DFT results

orthorhombic TiNiSi<sub>2</sub> in Pmn2<sub>1</sub>, (001) biaxial strain, ε = +1.6%; CHGNet 0.3.0 (machine-learned potential); volume: 13.3 Å³ per atom
4H-Si in P63/mmc; PBE0; calculated band gap: 2.01 eV; vs expt.: Si (Fd-3m): band gap 1.1 eV (bulk)
orthorhombic Fe<sub>3</sub>PtNi<sub>8</sub> in Pmmm, (001) biaxial strain, ε = +1.5%; EAM (force field); energy relative to the unstrained cell: 2.021 meV/atom; mean in-plane stress, positive in tension: 1.742 GPa
rhombohedral CuAlO<sub>2</sub> in R3m; PW91; mean Fermi velocity: 1.339 10⁵ m/s
CrVO4-type PVO4 in Cmcm, spins ferromagnetic; LAK (remark: doubtful: it includes the strain energy of another functional's geometry); formation energy: -2.67 eV per atom
tetragonal TlGaSSe in P4/mmm; r²SCAN; density of states within about 0.2 eV of the Fermi level: 0.418 states/eV per atom; mean Fermi velocity: 8.729 10⁵ m/s
orthorhombic HfTi<sub>3</sub>Si<sub>8</sub> in Amm2, (100) biaxial strain, ε = -2%; r2SCAN+rVV10; density of states within about 0.4 eV of the Fermi level: 0.238 states/eV per atom
W2S3Se in P3m1; GFN1-xTB (tight binding); volume: 17.4 Å³ per atom